{"formula": "PbPoSn2Te2", "sg": "I4/mmm, tetragonal", "case": "carriers: electrons", "xc": "HSE06", "minimum vertical separation between the two lowest conduction bands near the CBM (HSE06 without SOC, up to 5 eV) [eV]": 0.43}